Simulation summary

1. near-interface Ga dangling bond (N3 backbonds) + SH, Si3N4 on polar GaN, d = 0.6 Å into GaN, interface 1: Ga-polar GaN(0001)/Si3N4: HISS (remark: one site in one model; the site was built around H, so may be tight; a lower structure may be missing; a nearby site is lower; a lower state of another sort isn't counted; not checked against measurements) binding energy (positive if bound) relative to a free SH radical, charge +1 before and after -0.43 eV
2. Ge_2O≡Ge• dangling bond with added SH, near the HfO2/Ge(001) interface, bottom interface Ge(001)/HfO2, no. 2, 0.3 Å on the Ge side: HSE (remark: one site in one model; the site was built around H, so may be tight; a lower structure may be missing; not checked against measurements) binding energy (positive if bound) relative to a free SH radical, charge +1 before and after 1.23 eV